formula	space group	system	method	nearest-neighbor Sc-P distance (charge state 0) [angstrom]	Sc dopant offset from the lattice site at q = 0 [angstrom]
Ga3AlP4	P-43m, cubic	Sc substituting for Ga, ordered alloy	DFT (r2SCAN)	2.53	0.02